We ran r2SCAN on C on the Si site at the coincidence interface between B20 CoSi(001) and O-terminated α-quartz SiO2(0001) (solute substitution for Si at a distance of 1.5 Å from the interface plane, one solute per 1.54 nm², 8:7 surface-cell coincidence, 0° rotation, strain on SiO2 2.9% and 1.8%) (remark: not checked against measurements; an idealized interface, with no sites tried inside the SiO2; the partner has distorted; the host has moments that may be an artifact; the interface was relaxed in a higher electronic state) and found that its bulk-to-segregation-site energy difference for the solute, substitutional in bulk CoSi as reference (negative = exothermic segregation) is -1.80 eV.